Computed values

crystal; space group; functional; result
orthorhombic C2O6Ti; C222, No. 21; PBEsol; formation energy -1.6 eV per atom
trigonal AlBi2Ga; P3m1, No. 156; PBE; "lattice parameter a 4.543 Å; c-axis lattice parameter 7.471 Å; ρ 6.399 g cm⁻³; avg. NN distance rNN 2.785 Å"